Relaxed structures from a DFT study of C on Si's site next to Mg on Si's site in SiC (P63mc)

They can include metastable forms and reference structures, such as a clean host or a free molecule. Learned potentials proposed many of the starting structures, and made any amorphous part.

A periodic cell (C81MgSi78, charge -1, net moment 1 μB), relaxed in HSE06:
160
Lattice="-6.1558 10.6622 0 7.6948 -2.6655 -10.0772 -12.3116 -5.3311 0" pbc="T T T"
Si 7.69 -2.658 -10.076
Si 1.572 2.666 -10.075
Si 0.019 5.34 -10.07
C -6.158 -5.332 -8.189
C -3.079 -5.329 -8.188
C -7.693 -2.67 -8.185
C -4.615 -2.668 -8.188
C -1.535 -2.663 -8.186
C 1.536 -2.669 -8.196
C 4.616 -2.667 -8.195
C -9.229 0.001 -8.191
C -6.149 -0.002 -8.185
C -3.081 -0.004 -8.182
C -0.003 0.001 -8.194
C 3.072 -0.001 -8.195
C -10.773 2.667 -8.185
C -7.691 2.671 -8.185
C -1.55 2.674 -8.226
C 1.545 2.666 -8.189
C -6.161 5.329 -8.182
C -3.077 5.312 -8.228
C 0.005 5.333 -8.187
C -4.602 2.672 -8.066
Si -4.615 -6.216 -7.557
Si -6.151 -3.554 -7.556
Si -3.075 -3.553 -7.564
Si -0.002 -3.563 -7.561
Si -7.685 -0.884 -7.562
Si -1.546 -0.886 -7.561
Si 1.534 -0.892 -7.565
Si 4.609 -0.892 -7.568
Si -9.223 1.781 -7.563
Si -6.13 1.79 -7.56
Si -3.099 1.785 -7.557
Si -0.006 1.782 -7.575
Si 3.08 1.775 -7.556
Si -4.621 4.417 -7.558
Si -1.542 4.44 -7.574
Si 1.546 4.444 -7.559
Si -3.081 7.095 -7.58
Si 0.002 7.11 -7.558
Si -4.617 -0.894 -7.547
Si -7.699 4.443 -7.547
C -7.716 -6.233 -5.686
C -9.233 -3.558 -5.664
C -6.151 -3.563 -5.657
C -3.067 -3.548 -5.671
C -10.772 -0.888 -5.664
C -7.696 -0.892 -5.668
C -1.538 -0.889 -5.664
C 1.53 -0.893 -5.674
C -12.313 1.777 -5.667
C -9.236 1.777 -5.668
C 0 1.781 -5.674
C -10.778 4.45 -5.657
C -1.544 4.439 -5.672
C -6.156 7.108 -5.664
C -3.084 7.096 -5.684
C -4.617 -0.916 -5.628
C -6.172 1.766 -5.644
C -3.063 1.764 -5.648
C -7.718 4.456 -5.628
C -4.623 4.457 -5.65
Si -4.619 2.662 -5.058
Si -1.551 7.986 -5.05
Si -6.178 -5.345 -5.05
Si -7.691 -2.666 -5.043
Si -4.601 -2.712 -5.009
Si -1.529 -2.66 -5.043
Si -9.231 0.001 -5.043
Si -6.159 -0.01 -5.031
Si -3.076 -0.005 -5.035
Si -0.003 0.003 -5.046
Si 3.066 -0.007 -5.046
Si -10.77 2.667 -5.044
Si -7.703 2.667 -5.031
Si -1.54 2.662 -5.039
Si 1.541 2.666 -5.041
Si -6.159 5.334 -5.036
Si -3.086 5.327 -5.04
Si -0.003 5.331 -5.042
Si -9.265 5.367 -5.009
Si -4.616 7.992 -5.047
C -9.272 -5.343 -3.171
C -10.767 -2.663 -3.151
C -7.685 -2.665 -3.168
C -12.309 0.003 -3.151
C -9.23 0.002 -3.155
C -0.006 0.007 -3.156
C -13.878 2.634 -3.174
C -10.766 2.673 -3.169
C -4.624 2.658 -3.154
C -12.535 5.201 -3.219
C -3.082 5.319 -3.152
C -4.614 7.992 -3.155
C -4.536 -2.834 -3.077
C -6.142 -0.039 -3.141
C -3.081 -0.006 -3.147
C -7.719 2.697 -3.141
C -1.536 2.668 -3.149
C -6.161 5.332 -3.147
C -9.337 5.484 -3.077
C -7.669 8.012 -3.15
Si -10.782 -4.441 -2.514
Si -7.753 -4.429 -2.505
Si -12.306 -1.773 -2.516
Si -9.222 -1.773 -2.513
Si -6.134 -1.843 -2.498
Si -3.035 -1.766 -2.502
Si -13.858 0.876 -2.513
Si -10.764 0.896 -2.514
Si -7.697 0.887 -2.517
Si -4.621 0.881 -2.52
Si -1.539 0.892 -2.518
Si -12.328 3.494 -2.507
Si -3.085 3.546 -2.521
Si -15.387 3.552 -2.521
Si -9.278 3.605 -2.498
Si -6.16 3.555 -2.52
Si -4.611 6.219 -2.518
Si -7.662 6.251 -2.502
Si -6.137 8.897 -2.52
C -10.293 6.495 -2.371
C -10.443 6.408 -0.971
C -12.301 3.373 -0.696
C -14 6.317 -0.695
C -10.802 -4.444 -0.621
C -12.31 -1.774 -0.623
C -6.165 -1.779 -0.62
C -9.241 -1.75 -0.621
C -13.864 0.861 -0.62
C -10.751 0.869 -0.621
C -7.692 0.89 -0.626
C -4.62 0.886 -0.625
C -1.539 0.902 -0.625
C -9.238 3.547 -0.62
C -3.084 3.544 -0.625
C -15.38 3.557 -0.626
C -6.154 3.555 -0.625
C -7.636 6.228 -0.62
C -4.598 6.221 -0.624
C -9.197 8.929 -0.621
C -6.145 8.891 -0.625
Mg -12.252 5.364 -0.116
Si -13.847 -2.658 -0.003
Si -10.769 -2.665 -0.005
Si -7.724 -2.679 -0.008
Si -12.307 0.004 -0.005
Si -9.234 0 0
Si -6.16 -0.002 -0.006
Si -3.069 0.024 -0.001
Si -10.797 2.646 -0.008
Si -16.91 2.672 -0.004
Si -13.826 2.657 -0.014
Si -7.696 2.665 -0.006
Si -4.62 2.661 -0.005
Si -9.184 5.326 -0.047
Si -3.071 5.319 0.001
Si -15.382 5.354 -0.014
Si -10.753 8.039 -0.049

A periodic cell (C81MgSi78, charge -2), relaxed in HSE06:
160
Lattice="-6.1558 10.6622 0 7.6948 -2.6655 -10.0772 -12.3116 -5.3311 0" pbc="T T T"
Si -6.136 0.049 -10.072
Si -3.089 0.043 -10.069
Si 3.076 5.319 -10.074
C -4.619 2.658 -8.407
C -6.161 -5.333 -8.189
C -3.08 -5.33 -8.193
C -7.695 -2.661 -8.191
C -4.617 -2.667 -8.191
C -1.539 -2.662 -8.19
C 1.54 -2.662 -8.188
C 4.617 -2.669 -8.191
C -9.236 -0.004 -8.184
C -6.155 -0.002 -8.186
C -3.073 -0.001 -8.184
C 0.001 -0.002 -8.189
C 3.078 0.006 -8.188
C -10.768 2.666 -8.194
C -7.694 2.666 -8.189
C -1.541 2.666 -8.192
C 1.534 2.664 -8.188
C -3.082 5.331 -8.192
C 0.001 5.33 -8.188
C -6.163 5.335 -8.018
Si -4.608 -6.216 -7.566
Si -6.156 -3.552 -7.559
Si -3.07 -3.558 -7.563
Si 0 -3.573 -7.55
Si -7.693 -0.887 -7.554
Si -4.614 -0.89 -7.561
Si -1.538 -0.895 -7.56
Si 1.54 -0.894 -7.559
Si 4.614 -0.892 -7.561
Si -9.224 1.782 -7.564
Si -6.139 1.795 -7.614
Si -3.104 1.789 -7.613
Si -0.007 1.773 -7.563
Si 3.079 1.779 -7.555
Si -4.642 4.434 -7.609
Si -1.549 4.446 -7.567
Si 1.537 4.442 -7.556
Si -3.086 7.103 -7.563
Si 0.002 7.11 -7.562
Si -7.68 4.455 -7.549
C -7.696 -6.221 -5.667
C -9.231 -3.551 -5.659
C -6.158 -3.553 -5.666
C -3.074 -3.557 -5.663
C -10.772 -0.889 -5.664
C -7.693 -0.891 -5.658
C -4.616 -0.895 -5.665
C -1.538 -0.885 -5.661
C 1.545 -0.882 -5.659
C -12.31 1.779 -5.662
C -9.236 1.779 -5.667
C -6.141 1.791 -5.698
C -3.093 1.782 -5.695
C -0.005 1.775 -5.67
C -10.774 4.442 -5.671
C -4.598 4.418 -5.676
C -1.534 4.444 -5.668
C -3.075 7.109 -5.657
C -7.719 4.436 -5.641
C -6.152 7.132 -5.642
Si -6.153 -5.332 -5.051
Si -6.152 0.012 -5.053
Si -1.548 2.664 -5.055
Si -6.155 5.328 -5.075
Si -9.227 -5.327 -5.026
Si -7.692 -2.669 -5.003
Si -4.613 -2.676 -5.033
Si -1.535 -2.663 -5.033
Si -12.31 0 -5.039
Si -9.232 0.005 -5.04
Si -3.082 0.002 -5.049
Si 0.002 0 -5.038
Si -13.847 2.67 -5.029
Si -10.773 2.671 -5.033
Si -7.693 2.668 -5.046
Si -4.614 2.668 -5.042
Si 1.535 2.663 -5.041
Si -9.241 5.33 -5.026
Si -3.079 5.325 -5.047
Si -4.616 8.002 -5.031
C -10.781 -2.671 -3.168
C -4.614 -2.684 -3.151
C -9.234 0.012 -3.166
C -6.154 0.015 -3.174
C -3.08 -0.002 -3.153
C -7.692 2.663 -3.154
C -4.616 2.667 -3.152
C -1.546 2.663 -3.161
C -12.3 5.326 -3.189
C -6.156 5.331 -3.162
C -3.075 5.337 -3.15
C -9.22 -5.329 -3.14
C -7.692 -2.677 -3.111
C -12.311 0.001 -3.15
C 0.006 0.001 -3.147
C -13.838 2.679 -3.131
C -10.778 2.675 -3.139
C -9.248 5.335 -3.13
C -7.695 7.998 -3.145
C -4.609 7.999 -3.143
Si -7.645 -4.489 -2.45
Si -10.753 -4.438 -2.517
Si -12.313 -1.782 -2.518
Si -9.253 -1.765 -2.501
Si -6.136 -1.761 -2.5
Si -3.086 -1.789 -2.512
Si -13.844 0.899 -2.516
Si -10.77 0.896 -2.512
Si -7.693 0.885 -2.521
Si -4.62 0.891 -2.514
Si -1.538 0.885 -2.521
Si -15.386 3.559 -2.499
Si -12.304 3.598 -2.482
Si -9.231 3.553 -2.514
Si -6.157 3.556 -2.525
Si -3.079 3.558 -2.522
Si -10.812 6.201 -2.488
Si -7.701 6.218 -2.522
Si -4.622 6.22 -2.523
Si -6.152 8.884 -2.516
C -9.399 -1.676 -0.692
C -5.995 -1.671 -0.693
C -10.717 -4.441 -0.627
C -12.351 -1.782 -0.624
C -13.838 0.922 -0.623
C -10.8 0.944 -0.622
C -7.694 0.89 -0.628
C -4.596 0.927 -0.621
C -1.529 0.879 -0.625
C -15.408 3.522 -0.611
C -9.226 3.552 -0.621
C -6.161 3.555 -0.627
C -3.08 3.575 -0.626
C -13.653 5.92 -0.615
C -10.954 6.109 -0.562
C -7.73 6.216 -0.625
C -4.636 6.21 -0.625
C -9.222 8.847 -0.62
C -6.147 8.882 -0.622
C -12.283 3.727 -0.548
Mg -7.686 -2.703 -0.04
Si -10.769 -2.641 -0.019
Si -15.386 0.02 -0.004
Si -12.311 0.005 -0.007
Si -9.255 0.001 -0.018
Si -6.136 -0.005 -0.016
Si -3.083 -0.018 -0.007
Si -7.695 2.656 -0.004
Si -4.612 2.683 -0.003
Si -1.553 2.665 -0.003
Si -18.433 5.334 -0.007
Si -15.294 5.309 -0.007
C -12.32 5.285 -0.022
Si -9.295 5.323 -0.001
Si -6.179 5.325 -0.003
Si -10.819 7.976 -0.012
Si -7.69 7.994 -0.002
